Al at the fcc Rh Σ5 (210)[001] symmetric tilt GB, area per solute atom of 0.81 nm²; DFT (r2SCAN) (remark: not checked against measurements; the host has moments that may be an artifact); free-surface segregation energy from a substitutional site in bulk Rh (negative if bound) (solute at its most stable site on either fracture surface) -0.39 eV
amorphous oxide with a metal composition of In:Ga:Zn = 1:2:1, Ga atom (neighbours O at 1.81, 1.83 and 1.87 Å; nearest metal Ga at 3.12 Å; 1.88 Å from the defect) with the most spin in its sphere at an O vacancy (charge +1; the missing O was bonded to 2 Ga and 1 Zn; nearest metals Ga at 1.9 Å, Zn at 1.9 Å, Ga at 1.9 Å, Ga at 3.1 Å and Ga at 3.3 Å); LAK on r2SCAN geometries (remark: not checked against measurements; a learned potential made the glass; the structure isn't a minimum in HSE06; the isotropic part lacks core polarization; this form is never the stable one in HSE06); isotropic ⁶⁹Ga hyperfine coupling 874 MHz; principal ⁶⁹Ga hyperfine value (smallest in size) 825 MHz; principal ⁶⁹Ga hyperfine value (middle in size) 825 MHz; principal ⁶⁹Ga hyperfine value (largest in size) 971 MHz
AlN (space group P63mc), interstitial H at the I1 stacking fault on (0001), charge +1; DFT (r2SCAN); Bader charge of H (on the lowest site in the fault) 0.39 e; distance from H to its nearest atom (on the lowest site in the fault) 1.036 Å; Bader charge of H (far from the fault) 0.22 e; distance from H to its nearest atom (far from the fault) 1.009 Å
Ag-substituted Σ5 (310)[001] STGB (Ru site) of CsCl-type RuAl, solute coverage of 3.55 nm⁻²; LAK + Landauer transport (remark: the same calculation in r2SCAN missed its lab check on pure metals' clean boundaries; the solute hardly binds there; the solute's site lies off the boundary plane; may not be converged); specific resistance added to the clean boundary's -0.18 fΩ m²; specific resistance 2.39 fΩ m²; mean electron reflection probability 75.7 %; Landauer conductance per area 0.3164 ×10¹⁵ S/m²
amorphous oxide with a metal composition of In:Ga:Zn = 1:3:2, Zn atom (bonded to 4 O; 3.05 Å from the defect) at an O vacancy (charge +2; the missing O was bonded to 3 Ga; nearest metals Ga at 1.9 Å, Ga at 1.9 Å, Ga at 2.4 Å, Zn at 2.7 Å and Zn at 3.1 Å); DFT (r2SCAN) (remark: such values missed their lab check; a learned potential made the glass; the sign means little, as η is near 1); quadrupole coupling C_Q of ⁶⁷Zn -28.5 MHz; field-gradient asymmetry η 0.98
the gas-phase ligand exchange Pt(CH3)2(cod) + Si2H6 → PtH(CH3)(cod) + CH3SiH2SiH3, cod: 1,5-cyclooctadiene; PBE0-D3(BJ)//ωB97X-D3(BJ) (remark: not checked against measurements); reaction enthalpy at 298 K -35.9 kJ/mol
an adlayer of CHC on Al/Ir-terminated IrAl(110), 1.02 nm² cell; rev-vdW-DF2; work function (6.8 per nm²) 3.92 eV; mean Bader charge per adsorbate (6.8 per nm²) -0.90 e; work function (7.8 per nm²) 3.74 eV; mean Bader charge per adsorbate (7.8 per nm²) -0.79 e; work function (8.8 per nm²) 3.82 eV; mean Bader charge per adsorbate (8.8 per nm²) -0.70 e
a-Al2O3 (7.2 OH/nm²), HCOOH adsorbed, 1.11 nm² of surface per supercell; optB88-vdW//r2SCAN+rVV10 (remark: not checked against measurements; includes a surface proton's move; one patch of a glass that a learned potential made; the slab has a lower form); molecular adsorption energy (negative if bound) -1.24 eV
M-phase (P21/c) ZrO2 (111) film with 5 layers of metal ions and vacuum on both sides, pristine surface; r2SCAN+rVV10 (remark: not checked against measurements); spacing between cation layers 1 and 2 (counted from the surface, mean of both faces) 2.832 Å; spacing between cation layers 2 and 3 (counted from the surface, mean of both faces) 2.846 Å
separation of B(CO)⁺ into B⁺ and CO fragments in vacuum; ωB97M-V//ωB97X-D3(BJ) (remark: not checked against measurements); dissociation energy at 0 K 0.79 eV
OH-terminated α-cristobalite SiO2(101) bearing 4.9 single Si–OH groups per square nanometer, C atom (in a molecule with no bond to the surface; bonded to 3 H and N; one of 4 alike) of intact adsorbed SiMe2(NMe2)2, adsorption density 0.61 nm⁻²; r2SCAN on r2SCAN+rVV10 geometries; Bader charge of C (ground state) 0.38 e; Bader charge of C (with the core hole, counting its charge) -0.74 e; adsorbate's gain of Bader electrons with the core hole (which overstates the charge transfer) 0.04; range of the initial-state C 1s shifts over the like atoms (highest less lowest) 0.38 eV
reaction CH3CHCH2(a) → CH2CHCH2(a) + H(a) on RhSi(011) in the MnP structure with Si termination (axes b < a < c); r2SCAN+rVV10//rev-vdW-DF2 (remark: not checked against measurements); reaction energy (each species adsorbed separately) -0.06 eV
rupture of the Si–N linkage of the Si(NH2)2-NH moiety in a ring-shaped silicon nitride model cluster, Si(NH2)2NH(SiH2NH)3, by HF in water, associative pathway, 3 additional explicit waters, etchant concentration 1 mol/L; ωB97M-V/SMD//B3LYP-D4 (remark: this method missed its lab check); electronic energy of the third intermediate relative to the separated reactants (adduct) -69.2 kJ/mol; electronic energy of the fourth transition state relative to the separated reactants (Si-N breaks) -64.0 kJ/mol; electronic energy of the product complex relative to the separated reactants -148.5 kJ/mol
gas-phase ion-pair formation e⁻ + InMe2(NCO) → InMe2⁺ + NCO⁻ + e⁻; PBE0-D3(BJ)//ωB97X-D3(BJ) (remark: not checked against measurements); thermochemical threshold energy at 0 K 6.51 eV
single H2O inserted into amorphous In-Ga-Zn oxide (3:2:1 cation ratio) as an intact molecule or an OH pair, at a site beside a void where it rests at charge 0 as two hydroxyls, with O bonded to Ga at 1.96 Å, In at 2.11 Å, and O bonded to Ga at 2.01 Å, Zn at 2.15 Å, In at 2.28 Å; HSE06 (relaxed in HSE06) (remark: a learned potential made the glass; not checked against measurements, and a related check on crystals missed; one site in one model); energy as two hydroxyls less that as the whole molecule -0.81 eV
amorphous oxide with a metal composition of In:Ga:Zn = 5:1:3, O atom (bonded to 1 In, 1 Ga and 2 Zn; 3.85 Å from the defect) at interstitial H (charge -1; as a hydroxyl; nearest metals Zn at 2.4 Å, In at 2.5 Å, In at 2.6 Å, In at 2.9 Å and In at 3.1 Å); DFT (r2SCAN) (remark: not checked against measurements; a learned potential made the glass; it may ionize in a larger cell; metals trap two of the electrons, and in HSE06 such forms are almost never as stable as charge +1; includes a lasting rearrangement of the glass; without the cell's charged background, about 0.2 eV higher per unit of positive charge; with the core hole its sign may differ); initial-state O 1s binding-energy shift (relative to its element's mean in the defect-free film) -0.14 eV; initial-state O 1s binding-energy shift (relative to the same atom without the defect) 0.17 eV
ZrO2, tetragonal, S.G. P42/nmc, 12.5% of cation sites occupied by Ti, coherent with the (001) plane of the polar phase at +2% biaxial strain, in its own most stable orientation, one SQS supercell (Zr28Ti4O64); DFT (PBEsol) (remark: not checked against measurements; the tetragonal cell is distorted, and is tetragonal only on average); shortest edge of the pseudocubic cell 5.024 Å; middle edge of the pseudocubic cell 5.107 Å; longest edge of the pseudocubic cell 5.346 Å
InGaZnO4 (indium gallium zinc oxide) (space group P2/m), tungsten-vacancy pair (W_In–V_Ga), Ga and Zn ordered in rows, charge +1, spin 1/2, on the In site with 6 O at a mean 2.19 Å, about C1 symmetry, nucleus: O with 2 Zn at 1.96 to 1.97 Å and 1 Ga at 2.15 Å, with the most spin; r2SCAN on HSE06 geometries (remark: not fully relaxed; in a test radical the isotropic part was over 25% off the all-electron value); isotropic ¹⁷O hyperfine coupling a -92.5 MHz; axial ¹⁷O hyperfine coupling b (A∥ = a + 2b) -113 MHz
diamond cubic Si (space group Fd-3m), interstitial Fe next to interstitial H, charge +2, spin 3/2, about Cs symmetry, nucleus: H with 2 Si at 1.59 to 1.60 Å, part of the defect, 3.39 Å from the atom with the most spin; DD-PBE0 on HSE06 geometries; isotropic ¹H hyperfine coupling a -0.01 MHz; axial ¹H hyperfine coupling b (A∥ = a + 2b) 1.50 MHz; net spin on the atom (in its Voronoi cell) 0.004 electrons
monoclinic hafnium(IV) oxide, vanadium atom occupying a hafnium lattice site, total magnetic moment 1 μB for q = 0 and 2 μB for q = -1; DD-r2SCAN + one-dimensional multiphonon theory with HSE06 coupling (remark: the host also self-traps holes; from an extrapolated curve; other routes probably dominate; such values missed their lab check badly, and real capture can be far faster); direct multiphonon capture cross-section at 300 K (hole capture at charge -1) 2.1e-19 cm²
adlayer of atomic Mo on Mo/Si-terminated tetragonal MoSi2(110), slab area 1.25 × 10⁻¹⁴ cm² per cell; RPBE//rev-vdW-DF2 (remark: not checked against measurements; lies above a mixture of thinner and denser layers in rev-vdW-DF2); mean formation energy per adsorbate (3.2 per nm², against Mo(s)) 1.19 eV; mean formation energy per adsorbate (5.6 per nm², against Mo(s)) 1.10 eV; mean formation energy per adsorbate (7.2 per nm², against Mo(s)) 0.98 eV; mean formation energy per adsorbate (8.8 per nm², against Mo(s)) 0.96 eV; mean formation energy per adsorbate (11.2 per nm², against Mo(s)) 0.82 eV; mean formation energy per adsorbate (12.8 per nm², against Mo(s)) 0.77 eV
alpha-gallium mononitride, interstitial palladium atom; DD-RSH-CAM; distance from the Pd atom to its nearest neighbour, N (charge +3) 2.04 Å; distance from the Pd atom to its nearest neighbour, N (charge +2) 2.08 Å; distance from the Pd atom to its nearest neighbour, N (charge +1) 1.90 Å; distance from the Pd atom to its nearest neighbour, N (charge 0) 1.99 Å
solid Ti(C10H11)Cl3 (C10H11 has SMILES c1cc2c([cH-]1)C1CCC2C1), molecular crystal, space group Pca21, 4 formula units per primitive cell; rev-vdW-DF2; density 1.700 g/cm³; shortest lattice constant 8.999 Å; middle lattice constant 10.098 Å; longest lattice constant 12.270 Å
one Na atom on free-standing pristine monolayer 1T-PtS2; rev-vdW-DF2 on r2SCAN+rVV10 geometries (remark: the same calculation in r2SCAN+rVV10 missed its lab check); binding energy (at its deepest site, against the free atom, positive if bound) 1.69 eV; energy relative to the free atom (at the transition state for passing through) 2.92 eV